DFT results

gas-phase reaction Hf(vinyl)Cl3 → HfCl3 + vinyl by CCSD(T)//PBE0-D3(BJ) (remark: not checked against measurements) -> bond dissociation enthalpy at 298 K 354.2 kJ/mol
α-cristobalite SiO2(101) with 4.9 single silanols per nm², band of the bend of OH bonded to Si (mixed with the Si-O stretch of OH bonded to Si; the lower in wavenumber of 2 such; one mode per cell) at the reacting site before the step O-H* + Mo(NtBu)2(NMe2)2 → O-Mo(NtBu)2(NMe2)* + HNMe2, 1.6 nm² cell by r2SCAN+rVV10 -> share of the assigned vibration in the band 49 %
Ge(111), with one Cl on each top Ge atom, etch step (*Ge)3GeCl + HF(g) → (*Ge)3GeF + HCl(g) (HF replacing Cl), 1.25 nm² cell by rev-vdW-DF2//r2SCAN+rVV10 (remark: not checked against measurements) -> pre-reaction adsorption energy (negative = favorable) -0.13 eV, ΔE_rxn with reactants and products at infinite separation 0.38 eV, ΔE (separated reactants → adsorbed products) 0.17 eV, desorption energy of the gas-phase product 0.22 eV
interstitial B in the subsurface of Al-terminated RuAl(100), 1.4 B atoms/nm², lowest-energy site within 2.15 Å below the surface by rev-vdW-DF2 (remark: metastable, as a structure with a displaced host atom lies lower) -> vertical offset of B above the highest atoms of the clean substrate -2.22 Å, shortest d(B–Ru) 1.92 Å, shortest d(B–Al) 2.29 Å, q_Bader(B) -0.71 e